First-principles data

## α-ThSi2-type LaSi2 in I41/amd, Sr substituting for La, 1 in 10
PBEsol results
substitution energy: 0.91 eV

## ordered Sc$_{0.8}$In$_{0.2}$N in C2/m, no. 12, Se-for-N substitution (next to 2 In and 4 Sc), site fraction 1/15
LDA results
remark: doubtful: it includes the strain energy of another functional's geometry
substitution energy: 3.47 eV

## LiH$_2$OBr in Cmcm, no. 63, I-for-Br substitution, site fraction 1/8
PBE+D3(BJ) results
remark: doubtful: it includes the strain energy of another functional's geometry
substitution energy: 0.63 eV

## alpha-cristobalite GeO2 in P41212, F substituting for O, 1 in 16
r²SCAN results
remark: doubtful: it includes the strain energy of another functional's geometry
substitution energy: 0.99 eV

## Ti8C5 in R-3m, N substituting for C (site 3 of 3), 1 in 10
r²SCAN results
substitution energy: -2.12 eV

## TiTaGe2Si2 in C2, Sc substituting for Ta, 1 in 6
MACE-MPA-0 (machine-learned potential) results
substitution energy: -0.17 eV

## Ge$_2$SbAuTe$_5$ in P3m1, no. 156, Br-for-Te substitution (next to 6 Ge), site fraction 1/20
optB88-vdW results
remark: doubtful: it includes the strain energy of another functional's geometry
substitution energy: -1.25 eV

## Ag5HgSn2 in Pm, In substituting for Sn (site 1 of 2), 1 in 8
PET-MAD-S 1.6 (machine-learned potential) results
substitution energy: -0.33 eV

## Na$_2$CdPb in F-43m, no. 216, Ga-for-Cd substitution, site fraction 1/8
PBEsol results
substitution energy: 0.51 eV

## CdS (cadmium sulfide) in I4/mmm, no. 139, In-for-Cd substitution, +3% (001) epitaxial strain, dopant fraction 1/16
PBEsol results
substitution energy: -0.30 eV

## CrSb2 in Pnnm, Si substituting for Sb, 1 in 16
MACE-MPA-0 (machine-learned potential) results
remark: not the ground state
substitution energy: 0.63 eV

## Ti$_3$VAl$_2$C$_2$ in P3m1, no. 156, Hf-for-Ti substitution (site 3 of 3), site fraction 1/12
r²SCAN results
substitution energy: 0.37 eV

## ordered W$_{0.5}$Mo$_{0.5}$STe in P3m1, no. 156, As-for-Te substitution (next to 3 W), site fraction 1/8
PW91 results
remark: doubtful: it includes the strain energy of another functional's geometry
substitution energy: 0.33 eV

## ordered Ba$_{0.5}$Sr$_{0.5}$TiO$_3$ in R3m, no. 160, F-for-O substitution (5-fold site), site fraction 1/18
PBEsol results
substitution energy: -0.63 eV

## HfZrCN in R3m, no. 160, P-for-C substitution, site fraction 1/7
LDA results
remark: doubtful: it includes the strain energy of another functional's geometry
substitution energy: 1.09 eV

## WGeSi in I4mm, Sn substituting for Ge, 1 in 9
rev-vdW-DF2 results
remark: doubtful: it includes the strain energy of another functional's geometry
substitution energy: 1.43 eV

## Ti4InAlC2 in P-6m2, Si substituting for Al, 1 in 4
LDA results
substitution energy: -0.55 eV

## BaZrAg$_2$Sb$_4$ in P4mm, no. 99, Sc-for-Zr substitution, site fraction 1/4
PBEsol results
remark: doubtful: it includes the strain energy of another functional's geometry
substitution energy: -0.41 eV

## Ta$_2$NbN$_3$ in P-62c, no. 190, Zr-for-Ta substitution (6-fold site), site fraction 1/12
PBEsol results
substitution energy: -1.21 eV

## CaF2-type cobalt disilicide, Ga-for-Si substitution, site fraction 1/16
LDA results
remark: doubtful: it includes the strain energy of another functional's geometry
substitution energy: 0.72 eV

## NbSnS$_2$Se$_2$ in P3m1, no. 156, Sb-for-Nb substitution, site fraction 1/4
MACE-MPA-0 (machine-learned potential) results
remark: doubtful: it includes the strain energy of another functional's geometry
substitution energy: 2.03 eV

## ordered Ga$_{0.5}$Al$_{1.5}$O$_3$ in R3, no. 146, Si-for-Ga substitution, site fraction 1/4
LDA results
substitution energy: 1.55 eV

## NiCo$_2$S$_4$ (nickel cobalt sulfide) in I4$_1$/amd, no. 141, Si-for-Co substitution, site fraction 1/8
PET-OMat-S (machine-learned potential) results
substitution energy: -0.35 eV

## ordered Cd$_{0.5}$Zn$_{0.5}$S$_{0.75}$Se$_{0.25}$ in P3m1, no. 156, Li-for-Zn substitution (site 1 of 2), site fraction 1/8
PET-OMAD-S (machine-learned potential) results
substitution energy: -0.28 eV